Computed values

| formula | case | method | remark | computed intrinsic band gap of the host material [eV] |
|---|---|---|---|---|
| Sb-doped 2H-MoTe₂ (P63/mmc, 6.25% of Te sites substituted, 1.6×10²¹ cm⁻³) | ordered uncharged dopants in a bulk layered crystal, r2SCAN+rVV10-optimized lattice of the undoped material, spin-orbit effects ignored | r2SCAN on r2SCAN+rVV10 geometries | not checked against measurements | 0.878 |
| orthorhombic Pmc2₁ MgZnO₂ with W at 1.3×10²¹ cm⁻³ on 6.25% of Zn sites | ordered alloy, periodic array of neutral dopants, at the undoped r2SCAN lattice, site symmetry 1, no spin-orbit coupling | HSE06 on r2SCAN geometries | not checked against measurements | 3.844 |